Computed values

An O atom (bonded to 2 In and 2 Ga; 3.42 Å from the defect) at an O vacancy with one H 5.5 Å away (charge +1; as H on metal; the missing O was bonded to 1 In and 2 Ga; the metals nearest to the vacant site are Ga at 1.8 Å, Ga at 2.1 Å, In at 2.3 Å, Ga at 2.8 Å and Ga at 3.3 Å) in amorphous In-Ga-Zn-O (In:Ga:Zn = 2:3:1) was studied in HSE06 on r²SCAN geometries (remark: such values missed their lab check; a learned potential made the glass), where its C_Q (e²qQ/h) of ¹⁷O equals -1.49 MHz.
Within LAK on r²SCAN geometries, an O atom (bonded to 3 Ga; 3.16 Å from the defect) at interstitial H (charge +1; as a hydroxyl; nearest metals Ga at 2.4 Å, Zn at 2.6 Å, Zn at 2.6 Å, Ga at 2.6 Å and Zn at 2.7 Å) in a-GaZnO (Ga:Zn = 1:1) (remark: such values missed their lab check; a learned potential made the glass) is found to have a C_Q (e²qQ/h) of ¹⁷O of 5.67 MHz.
An O atom (bonded to 2 In and 2 Zn; 2.86 Å from the defect) at an O vacancy holding one H (charge -1; as H on metal; the missing O was bonded to 4 In; nearest metals In at 1.7 Å, In at 2.4 Å, In at 2.4 Å, In at 2.8 Å and Zn at 3.4 Å) in a-InZnO (In:Zn = 5:1) was studied in r2SCAN meta-GGA (remark: such values missed their lab check; a learned potential made the glass; metals trap two of the electrons, and in HSE06 such forms are almost never as stable as charge +1), where its C_Q (e²qQ/h) of ¹⁷O equals -1.90 MHz and its EFG tensor asymmetry equals 0.67.
An O atom (bonded to 3 In and 1 Zn at 1.95 to 2.29 Å) in amorphous In-Ga-Zn-O (In:Ga:Zn = 1:1:2) (pristine structure from quench run 7) was studied in LAK on r²SCAN geometries (remark: such values missed their lab check; a learned potential made the glass), where its C_Q (e²qQ/h) of ¹⁷O equals 1.85 MHz.
An O atom (bonded to 3 In; 3.06 Å from the defect) at interstitial H (charge -1; as H on metal; nearest metals In at 1.8 Å, In at 2.2 Å, Zn at 2.4 Å, Ga at 3.1 Å and Ga at 3.3 Å) in amorphous InGaZnO4 was studied in r2SCAN meta-GGA (remark: such values missed their lab check; a learned potential made the glass; usually not the lowest form at this charge; includes a lasting rearrangement of the glass), where its C_Q (e²qQ/h) of ¹⁷O equals 4.83 MHz and its EFG tensor asymmetry equals 0.50.
An O atom (bonded to 1 Ga and 3 Zn at 1.89 to 2.06 Å) in amorphous In-Ga-Zn-O (In:Ga:Zn = 1:3:2) (pristine structure from quench run 8) was studied in LAK on r²SCAN geometries (remark: such values missed their lab check; a learned potential made the glass), where its C_Q (e²qQ/h) of ¹⁷O equals -2.76 MHz.
Within r2SCAN meta-GGA, an O atom (bonded to 2 Ga; to 3 Ga without the defect; 2.49 Å from the defect) at an O vacancy (charge +2; the missing O was bonded to 2 Ga; nearest metals Ga at 2.5 Å, Ga at 2.9 Å, Ga at 3.2 Å, Ga at 3.4 Å and Ga at 3.6 Å) in amorphous form of Ga₂O₃ (remark: such values missed their lab check; a learned potential made the glass; includes a lasting rearrangement of the glass) is found to have a C_Q (e²qQ/h) of ¹⁷O of 5.52 MHz and an EFG tensor asymmetry of 0.48.
Within LAK on r²SCAN geometries, an O atom (bonded to 2 In and 1 Ga; 3.59 Å from the defect) at an O vacancy with one H 2.3 Å away (charge -1; as H on metal; the missing O was bonded to 3 In; the metals nearest to the vacant site are In at 1.3 Å, In at 2.0 Å, In at 2.5 Å, In at 3.7 Å and In at 3.8 Å) in a-InGaO (In:Ga = 3:1) (remark: such values missed their lab check; a learned potential made the glass; the structure isn't a minimum in HSE06; it may ionize in a larger cell; metals trap two of the electrons, and in HSE06 such forms are almost never as stable as charge +1) is found to have a C_Q (e²qQ/h) of ¹⁷O of 5.61 MHz.
An O atom (bonded to 1 Ga and 3 Zn; 2.88 Å from the defect) at an O vacancy (charge +2; the missing O was bonded to 1 Ga and 3 Zn; nearest metals Zn at 2.5 Å, Zn at 2.7 Å, Zn at 2.8 Å, Zn at 2.9 Å and Ga at 3.0 Å) in a-GaZnO (Ga:Zn = 1:2) was studied in r2SCAN meta-GGA (remark: such values missed their lab check; a learned potential made the glass; includes a lasting rearrangement of the glass), where its C_Q (e²qQ/h) of ¹⁷O equals 3.49 MHz and its EFG tensor asymmetry equals 0.74.
Within r2SCAN meta-GGA, an O atom (bonded to 3 Ga; 2.62 Å from the defect) at an O vacancy holding one H (charge -1; as H on metal; the missing O was bonded to 2 Ga and 1 Zn; nearest metals Zn at 1.8 Å, Ga at 1.8 Å, Ga at 2.4 Å, Ga at 3.0 Å and Ga at 3.2 Å) in a-GaZnO (Ga:Zn = 2:1) (remark: such values missed their lab check; a learned potential made the glass; it may ionize in a larger cell; metals trap two of the electrons) is found to have a C_Q (e²qQ/h) of ¹⁷O of 5.30 MHz and an EFG tensor asymmetry of 0.44.
Within LAK on r²SCAN geometries, an O atom (of a hydroxyl; neighbours Ga at 1.95 Å (which has 5 O), In at 2.15 Å (6 O); H at 1.011 Å; 1.01 Å from the defect) at interstitial H (charge -1; as a hydroxyl; nearest metals Ga at 2.3 Å, In at 2.7 Å, Zn at 2.7 Å, In at 2.9 Å and In at 3.0 Å) in amorphous In-Ga-Zn-O (In:Ga:Zn = 2:1:3) (remark: such values missed their lab check; a learned potential made the glass; the structure isn't a minimum in HSE06; it may ionize in a larger cell; metals trap two of the electrons, and in HSE06 such forms are almost never as stable as charge +1) is found to have a C_Q (e²qQ/h) of ¹⁷O of 4.47 MHz and an EFG tensor asymmetry of 0.87.
An O atom (bonded to 2 In and 1 Ga; 3.26 Å from the defect) at an O vacancy (charge +2; the missing O was bonded to 3 In; nearest metals In at 2.2 Å, In at 2.5 Å, In at 3.1 Å, Ga at 3.5 Å and In at 3.5 Å) in amorphous In-Ga-Zn-O (In:Ga:Zn = 3:1:1) was studied in r2SCAN meta-GGA (remark: such values missed their lab check; a learned potential made the glass), where its C_Q (e²qQ/h) of ¹⁷O equals 4.40 MHz and its EFG tensor asymmetry equals 0.83.
Within r2SCAN meta-GGA, an O atom (bonded to 3 In and 1 Ga; 2.42 Å from the defect) at an O vacancy holding two H (charge 0; as two H on metals; the missing O was bonded to 1 In and 2 Zn; nearest metals Zn at 2.0 Å, In at 2.0 Å, Zn at 2.3 Å, In at 3.2 Å and Ga at 3.5 Å) in amorphous In-Ga-Zn-O (In:Ga:Zn = 3:1:2) (remark: such values missed their lab check; a learned potential made the glass) is found to have a C_Q (e²qQ/h) of ¹⁷O of -3.48 MHz and an EFG tensor asymmetry of 0.48.
An O atom (bonded to 2 In, 1 Ga and 1 Zn; 2.94 Å from the defect) at interstitial H (charge +1; as a hydroxyl; nearest metals In at 2.5 Å, In at 2.6 Å, In at 2.7 Å, Ga at 2.7 Å and Zn at 3.0 Å) in amorphous In-Ga-Zn oxide (In:Ga:Zn = 5:1:6) was studied in r2SCAN meta-GGA (remark: such values missed their lab check; a learned potential made the glass; the sign means little, as η is near 1), where its C_Q (e²qQ/h) of ¹⁷O equals 2.75 MHz and its EFG tensor asymmetry equals 0.98.
Within r2SCAN meta-GGA, an O atom (bonded to 3 Ga; 2.83 Å from the defect) at an O vacancy holding two H (charge +2; as one H on metal and a hydroxyl; the missing O was bonded to 1 In, 1 Ga and 1 Zn; nearest metals Ga at 2.0 Å, In at 2.2 Å, Zn at 2.2 Å, Ga at 3.2 Å and Ga at 3.8 Å) in amorphous In-Ga-Zn-O (In:Ga:Zn = 1:4:1) (remark: such values missed their lab check; a learned potential made the glass) is found to have a C_Q (e²qQ/h) of ¹⁷O of 5.42 MHz and an EFG tensor asymmetry of 0.24.
An O atom (of a hydroxyl; neighbours Zn at 1.97 Å (which has 5 O), Zn at 2.16 Å (4 O), In at 2.22 Å (6 O); H at 0.984 Å; 0.98 Å from the defect) at interstitial H (charge +1; as a hydroxyl; nearest metals Zn at 2.4 Å, In at 2.5 Å, Zn at 2.5 Å, Ga at 2.6 Å and Zn at 2.7 Å) in amorphous In-Ga-Zn-O (In:Ga:Zn = 3:2:1) was studied in LAK on r²SCAN geometries (remark: such values missed their lab check; a learned potential made the glass), where its C_Q (e²qQ/h) of ¹⁷O equals -5.28 MHz and its EFG tensor asymmetry equals 0.64.
An O atom (bonded to 1 In, 1 Ga and 1 Zn; 3.77 Å from the defect) at interstitial H (charge -1; as a hydroxyl; nearest metals Ga at 2.3 Å, Zn at 2.4 Å, In at 2.9 Å, Zn at 3.1 Å and In at 3.3 Å) in amorphous In-Ga-Zn-O (In:Ga:Zn = 2:1:2) was studied in HSE06 on r²SCAN geometries (remark: such values missed their lab check; a learned potential made the glass; the structure isn't a minimum in HSE06; metals trap two of the electrons, and in HSE06 such forms are almost never as stable as charge +1; includes a lasting rearrangement of the glass), where its C_Q (e²qQ/h) of ¹⁷O equals 5.49 MHz.
An O atom (bonded to 2 Ga and 1 Zn; 3.76 Å from the defect) at an O vacancy holding one H (charge +1; as H on metal; the missing O was bonded to 3 Ga; nearest metals Ga at 1.8 Å, Ga at 2.1 Å, Ga at 2.9 Å, Ga at 3.1 Å and Ga at 3.7 Å) in a-GaZnO (Ga:Zn = 5:1) was studied in r2SCAN meta-GGA (remark: such values missed their lab check; a learned potential made the glass; includes a lasting rearrangement of the glass), where its C_Q (e²qQ/h) of ¹⁷O equals 6.08 MHz and its EFG tensor asymmetry equals 0.32.
An O atom (bonded to 4 Zn; 3.39 Å from the defect) at interstitial H (charge -1; as a hydroxyl; nearest metals Zn at 2.3 Å, Zn at 2.4 Å, Zn at 2.6 Å, Ga at 2.6 Å and Zn at 2.6 Å) in a-GaZnO (Ga:Zn = 1:5) was studied in LAK on r²SCAN geometries (remark: such values missed their lab check; a learned potential made the glass; metals trap two of the electrons, and in HSE06 such forms are almost never as stable as charge +1; includes a lasting rearrangement of the glass), where its C_Q (e²qQ/h) of ¹⁷O equals 2.00 MHz.
Within LAK on r²SCAN geometries, an O atom (bonded to 4 In at 2.12 to 2.34 Å) in a-InZnO (In:Zn = 1:2) (pristine structure from quench run 4) (remark: such values missed their lab check; a learned potential made the glass) is found to have a C_Q (e²qQ/h) of ¹⁷O of 2.43 MHz.
An O atom (bonded to 1 In and 2 Ga at 1.87 to 2.18 Å) in a-InGaO (In:Ga = 2:1) (pristine structure from quench run 6) was studied in r²SCAN with semicore states (remark: such values missed their lab check; a learned potential made the glass), where its C_Q (e²qQ/h) of ¹⁷O equals 5.92 MHz.
Within r2SCAN meta-GGA, an O atom (bonded to 1 In and 2 Ga; 2.63 Å from the defect) at interstitial H (charge -1; as H on metal; nearest metals Ga at 1.5 Å, In at 2.3 Å, Ga at 3.2 Å, In at 3.3 Å and Ga at 3.3 Å) in a-InGaO (In:Ga = 1:1) (remark: such values missed their lab check; a learned potential made the glass; usually not the lowest form at this charge) is found to have a C_Q (e²qQ/h) of ¹⁷O of 4.18 MHz and an EFG tensor asymmetry of 0.36.
Within LAK on r²SCAN geometries, an O atom (neighbours In at 2.04 Å (which has 4 O), In at 2.11 Å (5 O), In at 2.30 Å (5 O), In at 2.35 Å (6 O); 2.62 Å from the defect) at an O vacancy holding one H (charge +1; as H on metal; the missing O was bonded to 3 In and 1 Zn; nearest metals In at 1.9 Å, In at 2.3 Å, In at 2.3 Å, Zn at 2.7 Å and In at 3.3 Å) in a-InZnO (In:Zn = 2:1) (remark: such values missed their lab check; a learned potential made the glass) is found to have a C_Q (e²qQ/h) of ¹⁷O of -1.69 MHz and an EFG tensor asymmetry of 0.78.
An O atom (bonded to 3 Ga at 1.82 to 1.93 Å) in a-InGaO (In:Ga = 1:5) (pristine structure from quench run 6) was studied in LAK on r²SCAN geometries (remark: such values missed their lab check; a learned potential made the glass), where its C_Q (e²qQ/h) of ¹⁷O equals 5.86 MHz.